Calculated properties

We ran r2SCAN-D4//ωB97X-D3(BJ) on the gas-phase dissociation BH3(thf) → BH3 + THF (thf: tetrahydrofuran) (remark: not checked against measurements) and found that its bond dissociation energy at 0 K is 0.91 eV. When TiBr adsorbed on Al-terminated Al3Ti(110) is calculated with r2SCAN+rVV10//rev-vdW-DF2 (remark: the same calculation in rev-vdW-DF2 missed its lab check; the program warned about an electronic state), the formation energy (against Ti(s), HBr(g) and H2(g)) is -1.99 eV.